Simulation summary

1. Ba$_2$IrO$_6$ (space group Fm$\bar{3}$m): HSE06 hybrid DFT average volume per atom 15.2 Å³ per atom